At the HSE06 hybrid DFT level, C8H13I2NO (space group P21, monoclinic) shows a calculated Eg (direct) of 3.53 eV, a calculated Eg (with SOC) of 3.26 eV and a calculated min. direct gap (incl. SOC) of 3.26 eV.

At the HSE06 hybrid DFT level, KHg2MnCl8 (space group P-1, triclinic) shows a calculated Eg (direct) of 2.33 eV and a calculated Eg (with SOC) of 2.24 eV.

According to HSE06 hybrid DFT, La2SnBr8 (space group C2/m, monoclinic) has a calculated Eg (direct) of 3.38 eV, a calculated Eg (with SOC) of 3.16 eV and a calculated min. direct gap (incl. SOC) of 3.32 eV.

At the r2SCAN+U+rVV10 level, K2NaVBr6 (space group Fm-3m) shows a calculated Eg (direct) of 1.56 eV.

According to HSE06 hybrid DFT, Bi2(SeO4)(TeO3)2 (space group C2/c, monoclinic) has a calculated Eg (direct) of 4.97 eV, a calculated Eg (with SOC) of 4.50 eV and a calculated min. direct gap (incl. SOC) of 4.58 eV.

At the HSE06 hybrid DFT level, Pb3SnTe4 (space group Pm-3m, cubic) shows a calculated Eg (direct) of 0.36 eV and a calculated Eg (with SOC) of 0.00 eV.

According to HSE06 hybrid DFT, K3Sr2UTe6 (space group C2/m, monoclinic) has a calculated Eg (direct) of 1.53 eV.

At the HSE06 hybrid DFT level, Zr3TiS8 (space group R-3m) shows a calculated Eg (direct) of 1.32 eV and a calculated Eg (with SOC) of 1.29 eV.

At the HSE06 hybrid DFT level, panichiite (ammonium chlorostannate) shows a calculated Eg (direct) of 3.87 eV, a calculated Eg (with SOC) of 3.85 eV and a calculated min. direct gap (incl. SOC) of 3.85 eV.

At the HSE06 hybrid DFT level, BaAgAuSiTe4 (space group C2) shows a calculated Eg (direct) of 0.43 eV, a calculated Eg (with SOC) of 0.45 eV and a calculated min. direct gap (incl. SOC) of 0.45 eV.

At the HSE06 hybrid DFT level, Cs2Zn3GeAs4 (space group C222, orthorhombic) shows a calculated Eg (direct) of 0.20 eV, a calculated Eg (with SOC) of 0.08 eV and a calculated min. direct gap (incl. SOC) of 0.08 eV.

According to HSE06 hybrid DFT, roemerite (Fe3(SO4)4·14H2O) has a calculated Eg (direct) of 0.35 eV.

According to HSE06 hybrid DFT, Rb2AgHgF6 (space group Fm-3m) has a calculated Eg (direct) of 1.05 eV.

At the HSE06 hybrid DFT level, Ba2Sn3O8 (space group C2/m, monoclinic) shows a calculated Eg (direct) of 4.40 eV, a calculated Eg (with SOC) of 3.87 eV and a calculated min. direct gap (incl. SOC) of 4.39 eV.

According to HSE06 hybrid DFT, Sr4SiP4 (space group P42/nmc) has a calculated Eg (direct) of 1.23 eV and a calculated Eg (with SOC) of 1.23 eV.

At the HSE06 hybrid DFT level, Cu3NiCl8 (space group C2/m, monoclinic) shows a calculated Eg (direct) of 2.53 eV.

At the r2SCAN meta-GGA level, spinel MgRh2O4 (space group Fd-3m) shows a calculated Eg (direct) of 1.59 eV.

According to r2SCAN meta-GGA, NaAuP2 (space group C2/c) has a calculated Eg (direct) of 0.81 eV and a calculated Eg (with SOC) of 0.33 eV.

According to HSE06 hybrid DFT, C10H11NO2S (space group P-1) has a calculated Eg (direct) of 3.54 eV and a calculated Eg (with SOC) of 3.40 eV.

According to r2SCAN+rVV10, Tl3Bi3TiSe8 (space group R-3m, rhombohedral) has a calculated Eg (direct) of 0.94 eV and a calculated Eg (with SOC) of 0.32 eV.

According to HSE06 hybrid DFT, C6H16Cl4MnN2 (space group P21/m, monoclinic) has a calculated Eg (direct) of 6.00 eV.

According to HSE06 hybrid DFT, NaZnSiO3(OH) (space group P212121, orthorhombic) has a calculated Eg (direct) of 5.38 eV and a calculated Eg (with SOC) of 5.38 eV.

According to HSE06 hybrid DFT, Li2BaS2 (space group I4/mmm, tetragonal) has a calculated Eg (direct) of 2.95 eV and a calculated Eg (with SOC) of 2.94 eV.

At the HSE06 hybrid DFT level, potassium hypophosphite (space group C2/c, monoclinic) shows a calculated Eg (direct) of 6.73 eV and a calculated Eg (with SOC) of 6.73 eV.